Simulation summary

* Mo6Ta5Nb in Immm, at a pressure of 9 GPa: BEEF-vdW DOS within ~0.4 eV of E_F 0.702 states/eV per atom